Calculated properties

Calculations on a surface Hf atom (bonded to 6 O, and to N of the adsorbate; 0.8 Å below the adsorbate-free surface's top heavy atom; one of 2 alike) beside intact adsorbed SiH2(NHtBu)2 on HfO2(-111) (monoclinic, clean surface) (0.76 nm⁻² coverage) with PBEsol ΔSCF on r2SCAN+rVV10 geometries (remark: its lab check passed, but had no case like this; its calibration, in a metal, may not carry over; at best metastable, as a reacted form is lower; less sure for a transition metal in a compound) yield a Hf 4f7/2 BE (vs. E_vac of the adsorbate-free surface, one-point calibration to experiment) of 21.20 eV.

With HSE06 ΔSCF on r2SCAN+rVV10 geometries, we obtain for a Hf atom (in a molecule with no bond to the surface; bonded to O and 11 C) of intact adsorbed Hf(MeCp)2Me(OMe) on β-Si3N4 (0001) with surface densities of 6.0 nm⁻² for NH2 and 6.0 nm⁻² for NH (0.67 nm⁻² coverage) (remark: its lab check passed, but had no case like this; its calibration, in a metal, may not carry over; less sure for a transition metal in a compound) a Hf 4f7/2 BE (vs. E_vac of the adsorbate-free surface, one-point calibration to experiment) of 19.72 eV.

Calculations on a Hf atom (in C4H11HfO2; bonded to H and 2 O, and to 2 O of the surface) of the adsorbed product of the step O-Hf(OEt)3* → O-HfH(OEt)2* + MeCH=O (earlier: Hf(OEt)4 monomer binds at O-H and loses OEt as EtOH) on α-cristobalite SiO2(101) with 4.9 single silanols per nm² (coverage 0.61 per nm²) with PBEsol ΔSCF on r2SCAN+rVV10 geometries (remark: its lab check passed, but had no case like this; its calibration, in a metal, may not carry over; the product may have lower forms; less sure for a transition metal in a compound) yield a Hf 4f7/2 BE (vs. E_vac of the adsorbate-free surface, one-point calibration to experiment) of 21.53 eV.